Calculated properties

We ran r2SCAN+rVV10 on the reaction PCl3 → PCl2* + Cl* (opening one of the surface's Si-O bonds) on dried a-SiO2 substrate with strained Si exposed at the surface and free OH at 1.4 groups/nm² (simulation cell cross-section 1.45 nm²) (remark: one patch of a glass that a learned potential made; the slab has a lower form) and found that its Bader charge of the reacting O atom at the transition state is -1.52 e, its Bader charge of the reacting Si atom at the transition state is 3.22 e, its Bader charge of the reacting P atom at the transition state is 1.62 e and its Bader charge of the reacting Cl atom at the transition state is -0.55 e. When an O atom (neighbours Ga at 1.82 Å (which has 4 O), In at 2.04 Å (5 O), In at 2.26 Å (4 O); 3.21 Å from the defect) at an O vacancy (charge 0; the missing O was bonded to 2 In and 1 Ga; nearest metals In at 1.9 Å, In at 2.0 Å, Ga at 2.9 Å, Zn at 3.9 Å and Zn at 4.0 Å) in underdense amorphous InGaZnO4 of density 5.53 g/cm³ is calculated with LAK on r2SCAN geometries (remark: such values missed their lab check; a learned potential made the glass), the quadrupole coupling C_Q of ¹⁷O is 3.81 MHz and the field-gradient asymmetry η is 0.25.